Computed values

| formula | symmetry | system | theory | bulk modulus [GPa] |
|---|---|---|---|---|
| GaZnAg2Y4 | R-3m, #166 | - | DFT (r2SCAN) | 70 |
| SnCd6Ag | P4/mmm, #123 | - | PET-MAD-S 1.6 (machine-learned potential) | 57 |
| CoIrZr6 | I4/mmm, #139 | - | MACE-MPA-0 (machine-learned potential) | 121 |
| HgB2C8N8 | P-3m1, #164 | keeping the ZnB2C8N8 lattice | r²SCAN+D3(BJ) | 32 |
| PdU2C2 | I4/mmm, #139 | - | DFT-PBEsol | 171 |
| InMnNb6 | Pm-3, #200 | - | hybrid DFT (HSE06) | 190 |
| ZnPd5 | C2/m, #12 | - | PET-OMat-S (machine-learned potential) | 156 |
| Ga4Mg5Au | R-3m, #166 | - | PET-MAD-S 1.6 (machine-learned potential) | 55 |
| IrMo2Ge2 | P4/mbm, #127 | - | MACE-MPA-0 (machine-learned potential) | 214 |
| C8H6N2O2Te4 | P-1, #2 | - | rVV10 | 14 |
| double perovskite PtZnLa2O6 | - | - | MACE-MPA-0 (machine-learned potential) | 140 |
| Ag4Au | Immm, #71 | - | DFT (r2SCAN) | 113 |